Computed values

Within optB88-vdW//rev-vdW-DF2, SiH4 adsorbed on Si-terminated TaSi2(10-12) precovered with 7.9 Br per nm² (1.53 nm² cell) (remark: the layer has a lower arrangement that the search missed; may include a further rebuilding of the surface; a rough estimate, and no saddle; the path's top lies elsewhere) is found to have an energy required to push the molecule through the adsorbed layer, relative to the gas of 1.39 eV.

Mo((CH3)3CN)2(N(CH3)2)2 adsorbed on Mo(110) precovered with 2.3 (CH3)3CN per nm² (supercell area of 1.75 nm²) was studied in optB88-vdW//rev-vdW-DF2 (remark: a rough estimate, and no saddle; the path's top lies elsewhere), where its energy required to push the molecule through the adsorbed layer, relative to the gas equals 0.39 eV.